First-principles data

| Compound | Symmetry | System | Functional | Result | experiment |
|---|---|---|---|---|---|
| SnSi₃ | Pmma | - | DFT-r2SCAN | density of states within about 0.2 eV of the Fermi level 0.090 states/eV per atom | - |
| Ni₇Pd | P2/m | - | DFT (LDA) | density of states within about 0.2 eV of the Fermi level 1.697 states/eV per atom; spin polarisation near the Fermi level -78.53 %; largest spin moment on one atom 0.658 μB | - |
| Ga₂La | P6/mmm | +1% biaxial strain in the (0001) plane, other dimensions held | revPBE+D3(BJ) | density of states within about 0.2 eV of the Fermi level 0.494 states/eV per atom; mean Fermi velocity 5.203 10⁵ m/s; energy relative to the unstrained cell 2.956 meV/atom; mean in-plane stress, positive in tension 1.983 GPa | - |
| Mn2As | P4/nmm | +2.4% uniaxial strain along [110], other dimensions held | DFT (LDA) | density of states within about 0.2 eV of the Fermi level 0.541 states/eV per atom; spin polarisation near the Fermi level -50.63 %; largest spin moment on one atom 3.191 μB | unstrained Mn2As (tetragonal, P4/nmm): ordered moment 3.5 μB (for Mn, 290 K, Mn II site) |